[PBE] tetragonal LaYAl2O6 (I-42m): directionally averaged hole effective mass (harmonic mean) = 1.087 m₀
[HSE06] monoclinic Cu2InAlO4 (C2/m), +1% (001) biaxial strain, out-of-plane dimension fixed: calculated band gap E_g = 2.23 eV
[PBEsol] MoTe2, 2D sheet, biaxial strain ε_∥ = -1.5%: electronic density of states near the Fermi level (within about 0.2 eV) = 0.270 states/eV per atom, E_strain = 7.149 meV per atom, average in-plane stress (tensile positive) = -2.078 N/m
[PBEsol] trigonal TiMoAlC (P-3m1), +3% (0001) biaxial strain, out-of-plane dimension fixed: electronic density of states near the Fermi level (within about 0.2 eV) = 0.301 states/eV per atom, E_strain = 28.26 meV per atom, mean in-plane stress (negative in compression) = 10.84 GPa